{"formula": "rhombohedral AlN2Sc(10-10)", "sg": "R-3m", "case": "5.3 Å slab", "xc": "PBEsol", "surface formation energy [J m⁻²]": 2.75}
{"formula": "monoclinic Al6TiW(010)", "sg": "C2/m", "case": "7.6 Å slab", "xc": "MACE-MPA-0 (machine-learned potential)", "surface formation energy [J m⁻²]": 1.81}
{"formula": "chalcopyrite copper indium diselenide(110)", "case": "6.2 Å slab", "xc": "SevenNet-l3i5+D3(BJ) (machine-learned potential)", "surface formation energy [J m⁻²]": 0.53}
{"formula": "rhombohedral C2InV(11-20)", "sg": "R3m", "case": "5.1 Å slab", "xc": "PET-OMat-S (machine-learned potential)", "surface formation energy [J m⁻²]": 1.43}